Computed values

cubic MgFeIr₂(110) (Fm3̄m), 8.5 Å film by r²SCAN (remark: doubtful) => work function 4.53 eV
monoclinic In₅NP₃As(010) (Cm), 8.1 Å film by r2SCAN+D3(BJ) => electron affinity 4.14 eV
rhombohedral Sr₂PdAl (R3m) by PBEsol => volume 33.1 Å³/atom
tetragonal HfTiSb (P4/nmm), neutral hafnium-on-antimony antisite, 24-atom cell by LDA => density of states within about 0.4 eV of the Fermi level 0.838 states/eV per atom
Y2Ni6B (Fm-3m) by LDA (remark: doubtful: the average over energy may be far from the value at the Fermi level itself, and can even change the other way) => density of states within about 0.2 eV of the Fermi level 0.692 states/eV per atom
MnSi2, (001) film, about 15 Å thick, with Sn for the outermost Si by HSEsol => magnetic moment 0.54 μB/atom
rhombohedral Ir₃Zn₂ (R3̄m), gold substitutional on zinc, 1 in 14 by PBEsol => density of states within about 0.4 eV of the Fermi level 0.726 states/eV per atom
rhombohedral ordered Cd₀.₄Zn₀.₆S₀.₄Te₀.₆(112̄0) (R3m), 8.4 Å film by HSE06 => electron affinity 3.54 eV